Computed values

interstitial carbon at an asymmetric grain boundary in bcc molybdenum (Σ23, 40.5°, (5 -14 3)∥(-5 -13 6)), MLFF-screened site, rank 25 out of 82 counting from the most stable, areal solute concentration 0.66 atoms/nm² | LAK + Landauer transport (remark: the same calculation in r2SCAN missed its lab check on pure metals' clean boundaries) | ΔγGB (specific resistance change from the clean GB): 0.080 fΩ m² | resistance-area product: 1.06 fΩ m² | ⟨R⟩ for electrons impinging from the (5 -14 3) grain: 55.7 % | ⟨R⟩ for electrons impinging from the (-5 -13 6) grain: 54.9 % | area-normalised Landauer conductance, G/A: 0.5239 ×10¹⁵ S/m²